formula  case  theory  remark  BE(Co 2p3/2) relative to the Fermi edge with single-line experimental calibration [eV]
bare Co(0001) surface  surface Co atom (bonded to 9 Co, and to C of the adsorbate; 0.1 Å above the adsorbate-free surface's top heavy atom; one of 3 alike) beside reacted ZnMe2 (split into CH3Zn (on Co) and CH3 (on Co)), coverage 1.19 × 10¹⁴ cm⁻²  PBEsol ΔSCF on r²SCAN+rVV10 geometries  its lab check passed, but had no case like this; its calibration, in a metal, may not carry over; other products may be lower; about the mean of a spin-split line  778.21